Ta at the In position in InAl7N8 (Cm) (chemically ordered alloy) was studied in DD-RSH-CAM (remark: spin-orbit coupling matters here, and is left out; less sure for a partly filled d or f shell; a charge may not be stable), where its transition level above valence band (0/-1) equals 5.18 eV and its transition level below conduction band (0/-1) equals 0.05 eV.
A surface O atom (bonded to 2 Ti, and to Mo of the adsorbate; 0.3 Å above the adsorbate-free surface's top heavy atom) beside reacted MoOCl4 (split into Cl3MoO (on O and Ti) and Cl (on Ti)) on bare anatase TiO2(101) (coverage 0.86 per nm²) was studied in r2SCAN on r2SCAN+rVV10 geometries (remark: other products may be lower), where its Bader charge of O (ground state) equals -1.01 e and its Bader charge of O (with the core hole, counting its charge) equals -0.69 e.
the reaction acac* + HI* → Hacac* + I* on Ru(0001) (Hacac: acetylacetone (enol), acac: acetylacetonate) was studied in harmonic transition-state theory on optB88-vdW//rev-vdW-DF2 (remark: the same calculation in rev-vdW-DF2 missed its lab check on barriers), where its log10 of the backward rate constant in s⁻¹ (300 °C, per site at unit coverages) equals -1.1.
Within DFT-HSE06, a-HfO2/a-InGaZnO4 interface with a nearby oxygen vacancy (0.0 Å into the amorphous HfO2 from interface 1, at a site bonded to 2 Hf + 1 In + 1 Zn, Fermi level at the VBM of amorphous InGaZnO4, against O2 molecules) (remark: one site in one model; includes a wider rearrangement of the stack; not converged with the cell's size; a lower structure may be missing; not checked against measurements) is found to have a formation energy (charge +2) of -3.56 eV.
Within DFT-r2SCAN, an O atom (bonded to 1 In, 1 Ga and 2 Zn; 3.45 Å from the defect) at interstitial H (charge -1; as a hydroxyl; nearest metals Zn at 2.3 Å, Ga at 2.4 Å, Ga at 2.4 Å, In at 2.8 Å and In at 2.9 Å) in amorphous In-Ga-Zn oxide (In:Ga:Zn = 2:2:1) (remark: not checked against measurements; a learned potential made the glass; it may ionize in a larger cell; metals trap two of the electrons, and in HSE06 such forms are almost never as stable as charge +1; without the cell's charged background, about 0.2 eV higher per unit of positive charge; with the core hole its sign may differ) is found to have an initial-state O 1s binding-energy shift (relative to its element's mean in the defect-free film) of 0.18 eV and an initial-state O 1s binding-energy shift (relative to the same atom without the defect) of 0.09 eV.
Within HSE06 on r2SCAN geometries, a Ga atom (bonded to 6 O at 1.91 to 2.33 Å) in amorphous In-Ga-Zn oxide (In:Ga:Zn = 1:4:1) (defect-free, quenched sample 1) (remark: such values missed their lab check; a learned potential made the glass) is found to have a quadrupole coupling C_Q of ⁷¹Ga of -14.0 MHz.
Within harmonic transition-state theory on RPBE//rev-vdW-DF2, the reaction CCHCHCHCCC* → CCHCHCHC* + C2* on Al/Co-terminated CoAl(110) is found to have a log10 of the forward rate constant in s⁻¹ (200 °C) of 9.4, a log10 of the forward rate constant in s⁻¹ (300 °C) of 10.0 and a log10 of the forward rate constant in s⁻¹ (400 °C) of 10.5.
a V_O in an a-Al2O3 stack with Mo(110) electrodes on both sides and 6.2 excess O/nm² (site in the amorphous Al2O3 film with 3 Al bonds, 6.0 Å from the electrode's outermost plane at interface 1, 8.9×10¹³ cm⁻²) was studied in DFT-HSE06 (remark: one site in one model), where its charge state at the electrode's Fermi level equals 2 e and its shortest distance across the vacancy, Al-Al equals 3.35 Å.